Computed values

| Formula | System | Method | Remark | Result |
|---|---|---|---|---|
| aqueous OH⁻ etch step that cleaves the Si-H bond of SiH(NH<sub>2</sub>)<sub>2</sub>-H (a cluster representing H-rich nitride or polysilazane) | 3 further explicit waters, etchant at 1 mol/L, associative path | r²SCAN-D4/SMD//B3LYP-D4 | this method missed its lab check; the change with temperature is unreliable | base-10 logarithm of the per-bond Eyring rate in s⁻¹ at 80 °C and an etchant concentration of 1 mol L⁻¹ 3.9 |
| interstitial sulfur just below the palladium (111) surface | 1.7 S atoms/nm², most stable site 2.15 to 4.3 Å deep | r²SCAN+rVV10 on rescaled rev-vdW-DF2 geometries | the same calculation in rev-vdW-DF2 missed its lab check on pure metals | E<sub>abs</sub> (S reference: H<sub>2</sub>S(g) − H<sub>2</sub>(g), exothermic if < 0) 0.18 eV; relative energy vs. surface S 2.18 eV |
| amorphous multicomponent oxide with In, Ga and Zn cations in a mole ratio of 5:1:6 | Zn atom (bonded to 4 O; 2.13 Å from the defect) at an O vacancy (charge +2; the missing O was bonded to 2 In and 2 Zn; nearest metals Zn at 2.1 Å, In at 2.2 Å, In at 2.3 Å, Zn at 2.4 Å and Zn at 3.2 Å) | r²SCAN | not checked against measurements; a learned potential made the glass; without the cell's charged background, about 0.2 eV higher per unit of positive charge; with the core hole its sign may differ | initial-state zinc 1s core-electron binding energy minus its mean value in the film without defects 0.38 eV; initial-state chemical shift of the Zn 1s XPS binding energy from the same atom's defect-free value 0.49 eV |
| hydroxylated monoclinic HfO2(-111), with 2.3 terminal OH and 2.3 bridging OH per nm² | band of the bend of OH bonded to two Hf (the higher in wavenumber of 2 such; one mode per cell) at the reacting site after the step O-H* + MoF6 → O-MoF5* + HF, 1.3 nm² cell | GGA-PBEsol | not checked against measurements; other bonds also changed, which the equation doesn't show; the product may have lower forms; rough, from few k-points | IR band intensity per simulation cell (sum over both field directions parallel to the surface) 94 km/mol |
| Ga on the As sublattice near the interface of an In<sub>0.5</sub>Ga<sub>0.5</sub>As film pseudomorphic to InP(001) | 9.6 Å into the In0.5Ga0.5As from interface 2, at a site bonded to 2 Ga + 2 In | TASK | one site in one model; the same calculation in HSE06 missed its lab check | effective correlation energy U (negative for negative-U behavior), charge state -1 0.40 eV |
| cubic scandium oxide | zirconium incorporated on the scandium sublattice (Zr<sub>Sc</sub>), charge +1, on the Sc site with 6 O at 2.08 to 2.16 Å | r²SCAN | such values missed their lab check | initial-state ΔE<sub>B</sub>(O 1s) w.r.t. perfect crystal (avg. of 2 atoms at r = 2.1 Å from defect center, lower-valued of 2 site types at this r) 0.51 eV; oxygen 1s initial-state chemical shift in binding energy, referenced to the perfect lattice and averaged over the 4 atoms in the higher-valued of 2 distinct sets lying 2.1 Å from the centre of the defect 0.59 eV; average change in oxygen 1s binding energy from its perfect-crystal value for 2 atoms 3.7 Å from the defect center (initial-state approximation) 0.22 eV |
| cubic yttrium oxide | complex of silicon incorporated on the yttrium sublattice and nitrogen incorporated on the oxygen sublattice (Si<sub>Y</sub>–N<sub>O</sub>), in its lowest form at each charge | r²SCAN | its two charges lie on unlike sites or axes; not checked against measurements | (0/-2) thermodynamic transition level above the valence band edge 4.15 eV; pressure derivative of the (0/-2) level position above the valence-band maximum 48 meV/GPa; pressure coefficient of E<sub>C</sub> − ε(0/-2) -20 meV/GPa |
| α-cristobalite SiO<sub>2</sub>(101) surface with 4.9 single silanol groups per nm² | Si atom (in a molecule with no bond to the surface; bonded to 3 H and N) of intact adsorbed SiH3(NEt2), coverage 0.61 per nm² | HSE06 ΔSCF on r²SCAN+rVV10 geometries | its lab check passed, but had no case like this | BE(Si 2p3/2) relative to E<sub>vac</sub> of the surface prior to adsorption (single-line experimental calibration) 106.85 eV; Si 2p3/2 CLS relative to the substrate component -1.84 eV |